First-principles data

Formula, Symmetry, System, Functional, Result
tetragonal RuMnLaP2, I-4m2, -, LDA, density of states within about 0.2 eV of the Fermi level 0.607 states/eV per atom
RuCoNi2, R-3m, "(10-10) surface, 4.4 Å film", PBEsol, density of states within about 0.2 eV of the Fermi level 1.800 states/eV per atom; spin polarisation near the Fermi level -32.02 %; largest spin moment on one atom 1.884 μB
rhombohedral Al2Ga3PSb4, R3m, -, r2SCAN, density of states within about 0.2 eV of the Fermi level 0.033 states/eV per atom
cubic AgIrZrSc (110) surface, F-43m, film thickness 9.3 Å, HSE06, density of states within about 0.2 eV of the Fermi level 0.619 states/eV per atom